formula  space group  system  experiment  method  remark  magnetic moment per atom [μB/atom]
BaSr2MnO5  I4/mcm  -  -  PBE+U  -  0.0
spinel iron chromium sulfide  Fd-3m, #227  at 10 GPa  FeCr2S4 (spinel, Fd-3m) at ambient pressure: saturation moment per atom 0.214 μB  DFT-PBEsol  -  0.3
W5Co  Cmmm, #65  at 5 GPa  -  r2SCAN+rVV10  -  0.4
NiZnSi2O6  C2/c  -  -  DFT-r2SCAN  -  0.2
SrMgVO4  I4mm, #107  -  -  DFT-r2SCAN  -  0.1
FeNi5  P-3m1, #164  at 6 GPa  -  WC  -  1.0
SrBeTiPb2  P4/nmm, #129  -1.5% biaxial strain in the (001) plane  -  DFT-PBEsol  doubtful  0.3
vanadium disulfide (VS2)  -  two-dimensional (2D) nanosheet, +1.5% uniaxial strain along a shortest lattice vector  -  DFT-PBE  -  0.3
Mn3NiCu2Al6  P2/m, #10  at 6 GPa  -  SCAN  -  0.6
TiSnS3Se  P3m1, #156  -  -  DFT (LDA)  -  0.0
CrTiSiN  R3m, #160  +1% biaxial strain in the (0001) plane  -  DFT-PBEsol  -  0.2
Ni2In-type Mn2Sn  P63/mmc  -  saturation moment per atom 0.9 μB  revTPSS  -  2.0